DFT results

We ran PBE0-D3(BJ)/SMD//B3LYP-D4 with no outer waters on the aqueous conversion of [MoO2(C2O4)(OH)(H2O)]⁻ (distorted octahedral, singlet, ligand bound by 2 carboxyl O) to [MoO2(C2O4)(OH)]⁻ (trigonal bipyramidal, singlet, ligand bound by 2 carboxyl O) (balanced by liquid water; ligand, in any protonation state: oxalate) (remark: not checked against measurements) and found that its standard Gibbs energy change at 25 °C is -4.5 kJ/mol.
We ran ωB97X-D3(BJ) on gaseous IrOI⁻ (doublet, anion of: iodooxoiridium) (remark: a ground state's spin is unsure) and found that its Ir-O distance is 1.710 Å, its Ir-I distance is 2.554 Å and its I-Ir-O angle is 146 degrees.
When an O vacancy in a stack of orthorhombic Hf0.5Zr0.5O2 between W(001) electrodes with 6.0 more O per nm² (6.5 Å from the electrode's outer plane at interface 2, in the orthorhombic Hf0.5Zr0.5O2, at a site bonded to 1 Hf + 2 Zr, 7.5×10¹³ per cm²) is calculated with DFT (r2SCAN) (remark: one site in one model), the charge state at the electrode's Fermi level is 2 e, the number of Bader electrons that the electrode gains from the defect is 0.80 and the shortest distance across the vacancy, Hf-Zr is 3.78 Å.
We ran hybrid DFT (HSE06) on N on Si's site next to a vacancy of Si in diamond cubic Si (space group Fd-3m) (charge 0, spin 1/2, about Cs symmetry, nucleus: Si with 3 Si at 2.36 to 2.48 Å, 3.65 Å from the atom with the most spin, mean of 2 alike) (remark: the isotropic part lacks core polarization) and found that its principal ²⁹Si hyperfine value (smallest in size) is -36.4 MHz, its principal ²⁹Si hyperfine value (middle in size) is -38.2 MHz and its principal ²⁹Si hyperfine value (largest in size) is -44.7 MHz.
When an unsupported (110) nanosheet comprising 6 cationic layers of t-ZrO2 (P42/nmc) (Miller indices referred to a 3.6 × 3.6 × 5.2 Å cell, 1×2 surface cell, clean surfaces, symmetry-constrained) is calculated with r2SCAN+rVV10 (remark: not checked against measurements; keeps its phase only while its symmetry is held; the k-mesh can miss a band edge), the electron affinity (from the bulk band edge, mean of both faces) is 3.82 eV.
We ran r2SCAN-D4//ωB97X-D3(BJ) on the gas-phase dissociation Mo(EtCp)H2 → MoH2 + EtCp (remark: not checked against measurements) and found that its bond dissociation energy at 0 K is 3.21 eV.
When Rh7B3 (space group P63mc) is calculated with optB88-vdW//rev-vdW-DF2 (remark: not checked against measurements), the harmonic enthalpy of formation at 298 K is -0.223 eV/atom.
We ran HSE06-D3(BJ)//r2SCAN+rVV10 on the reaction N-MoF5* + N2H4 → N-MoF4(NHNH2)* + HF (co-reactant's ligand exchange; following N-H* + MoF6 → N-MoF5* + HF; the grafted Mo is bonded to one N of the surface; one surface proton has also moved) on NH2/NH-terminated β-Si3N4(0001) (6.0 NH2 nm⁻², 6.0 NH nm⁻²) (lateral cell area of 1.50 nm²) (remark: not checked against measurements) and found that its adsorption energy before reaction (negative if bound) is -0.57 eV, its reaction energy (from the separated reactants to the separated products) is 0.06 eV, its reaction energy (from the separated reactants to the separated products, at the best site found) is 0.02 eV, its reaction energy (from the separated reactants to the adsorbed products, before desorption) is -0.61 eV and its desorption energy of the gaseous product is 0.67 eV.